DFT results

[r²SCAN] TiAu6In2 in C2/m: spectral width of the hyperbolic regime = 0.00 eV, interband ε_2 averaged over 800–2500 nm = 45
[r²SCAN] Pd4Zn3Al2 in C2/m: mean atomic volume = 14.1 Å³ per atom
[r²SCAN] MgNi4As2 in P4_2/mnm: dip position in the reflection spectrum = 510 nm, R at the reflectance dip = 44 %
[r²SCAN] Ag2Hf3OF12 in R-3m: unsigned quadrupole coupling constant (QCC) of O = 0.041 MHz, highest ν_NQR(O) = 0.012 MHz
[r²SCAN] Ti2Sn in I4/mmm: interband contribution to ε_2 at 3 eV = 15, interband contribution to ε_2 at 5 eV = 10
[r²SCAN] Ba2Mn3Bi2O2 in I4/mmm: calculated SOC-corrected band gap = 0.00 eV
[r²SCAN] SrPdAuSi2 in I-4m2: unsigned quadrupole coupling constant (QCC) of Pd = 30.6 MHz, highest ν_NQR(Pd) = 9.18 MHz, Si-site V_zz = 1.05 ×10²¹ V/m², (V_xx − V_yy)/V_zz at the Si site = 0.73
[r²SCAN] MnNi2Pd in P4/mmm: bare plasma frequency ω_pl = 5.96 eV, Fermi-surface rms average of v_F = 5.98 ×10⁵ m/s, product of electrical resistivity ρ and carrier mean free path λ = 9.77 ×10⁻¹⁶ Ω m², min. plasma freq. = 5.83 eV, maximum plasma frequency = 6.02 eV, ρ_0λ along the best axis = 9.58 ×10⁻¹⁶ Ω m²